Within r2SCAN meta-GGA, La$_{5}$NiTe$_{2}$ (Pbam) is found to have a mean local plus induced spin moment per Ni atom of 1.62 μB.

LiBi$_{2}$MnO$_{6}$ (R3) was studied in r²SCAN+U, where its mean local plus induced spin moment per Mn atom equals 2 μB.

Within r2SCAN meta-GGA, Ni$_{3}$Ir$_{2}$ (R$\bar{3}$m) is found to have a mean local plus induced spin moment per Ir atom of 0.46 μB.

magnesium ferrite (MgFe$_{2}$O$_{4}$) (Fd$\bar{3}$m) was studied in r²SCAN+U, where its mean local plus induced spin moment per Fe atom equals 5 μB.

BaMnTcO$_{6}$ (P312) was studied in r²SCAN+U, where its mean local plus induced spin moment per Mn atom equals 3 μB and its mean local plus induced spin moment per Tc atom equals 1 μB.

Within r2SCAN meta-GGA, SrMnAl$_{9}$ (P6$_{3}$/mmc) (remark: With all its spins parallel, the crystal lies 38 meV per spin above this order in r2SCAN, which is far more than in the model. So its spins don't follow the model, and none of these values can be relied on) is found to have a mean local plus induced spin moment per Mn atom of 1.54 μB.

Within r²SCAN+U+rVV10, RbInVBr6 (P-31c) is found to have a mean local plus induced spin moment per V atom of 3 μB.

Na$_{2}$Sc$_{2}$TcO$_{6}$ (C2/m) was studied in r2SCAN meta-GGA, where its mean local plus induced spin moment per Tc atom equals 3 μB.

Within r2SCAN meta-GGA, Ba$_{5}$Ru$_{2}$O$_{9}$Cl$_{2}$ (P6$_{3}$/mmc) is found to have a mean local plus induced spin moment per Ru atom of 2.9 μB.

Within r2SCAN meta-GGA, GeIrO4 (Cmmm) is found to have a mean local plus induced spin moment per Ir atom of 0.79 μB.

NiAu$_{2}$AlO$_{6}$ (C2/c) was studied in r²SCAN+U, where its mean local plus induced spin moment per Ni atom equals 1 μB.

Within r2SCAN meta-GGA, LiGdRhSb (F-43m) is found to have a mean local plus induced spin moment per Gd atom of 7 μB.

Ba2CoF6 (C2/m) was studied in r²SCAN+U, where its mean local plus induced spin moment per Co atom equals 3 μB.

Sr2PtN2 (I4/mmm) was studied in r2SCAN meta-GGA, where its mean local plus induced spin moment per Pt atom equals 1.66 μB.

Within r²SCAN+U, KMoO(PO$_{4}$)Cl (P4/nmm) is found to have a mean local plus induced spin moment per Mo atom of 1 μB.

Sr$_{3}$YFeO$_{6}$ (R$\bar{3}$c) was studied in r²SCAN+U, where its mean local plus induced spin moment per Fe atom equals 5 μB.

Eu$_{2}$IrGa$_{3}$ (P6$_{3}$/mmc) was studied in r²SCAN+U, where its mean local plus induced spin moment per Eu atom equals 7.13 μB.

Li$_{2}$FeSi$_{4}$O$_{10}$ (P$\bar{1}$) was studied in r²SCAN+U, where its mean local plus induced spin moment per Fe atom equals 4 μB.

Ti$_{2}$VGa (P4/mmm) was studied in r2SCAN meta-GGA (remark: With all its spins parallel, the crystal lies 15 meV per spin above this order in r2SCAN, which is far less than in the model. So its spins don't follow the model, and none of these values can be relied on), where its mean local plus induced spin moment per V atom equals 1.32 μB.

Cs$_{2}$CoS$_{2}$ (Ibam) was studied in r2SCAN meta-GGA, where its mean local plus induced spin moment per Co atom equals 2.79 μB.

Within r2SCAN meta-GGA, Nb$_{8}$Fe$_{2}$PdSb$_{4}$ (I$\bar{4}$2m) (remark: With all its spins parallel, the crystal lies 13 meV per spin above this order in r2SCAN, which is far less than in the model. So its spins don't follow the model, and none of these values can be relied on) is found to have a mean local plus induced spin moment per Fe atom of 2.79 μB.

Tl$_{2}$AgCuCl$_{5}$ (Cmc2$_{1}$) was studied in r2SCAN meta-GGA, where its mean local plus induced spin moment per Cu atom equals 0.60 μB.

Within r2SCAN meta-GGA, Ca$_{2}$Mn$_{2}$Si$_{2}$C (C2/m) is found to have a mean local plus induced spin moment per Mn atom of 2.53 μB.

CuCrZrS$_{4}$ (Imma) was studied in r2SCAN meta-GGA, where its mean local plus induced spin moment per Cr atom equals 3 μB.

Within r2SCAN meta-GGA, MoCr2Si (P42/mmc) (remark: With all its spins parallel, the crystal lies 73 meV per spin above this order in r2SCAN, which is far less than in the model. So its spins don't follow the model, and none of these values can be relied on) is found to have a mean local plus induced spin moment per Cr atom of 1.63 μB.

Within r2SCAN meta-GGA, Ba$_{3}$Sc$_{2}$Cr$_{2}$As$_{2}$O$_{5}$ (I4/mmm) (remark: With all its spins parallel, the crystal lies 81 meV per spin above this order in r2SCAN, which is far more than in the model. So its spins don't follow the model, and none of these values can be relied on) is found to have a mean local plus induced spin moment per Cr atom of 3 μB.

MgMnBr6 (P-31m) was studied in r²SCAN+U+rVV10, where its mean local plus induced spin moment per Mn atom equals 3 μB.

MnNbO$_{4}$ (C2/m) was studied in r²SCAN+U, where its mean local plus induced spin moment per Mn atom equals 4 μB.

Within r²SCAN+U, BaNi(SeO$_{3}$)$_{2}$ (C2/c) is found to have a mean local plus induced spin moment per Ni atom of 2 μB.

Within r²SCAN+U, chenite Pb$_{4}$Cu(SO$_{4}$)$_{2}$(OH)$_{6}$ is found to have a mean local plus induced spin moment per Cu atom of 1 μB.

Within r2SCAN meta-GGA, Nd3FeGaS7 (P63) is found to have a mean local plus induced spin moment per Fe atom of 3.89 μB.

Within r²SCAN+U, CsCr(SO$_{4}$)$_{2}$ (P$\bar{3}$) is found to have a mean local plus induced spin moment per Cr atom of 3 μB.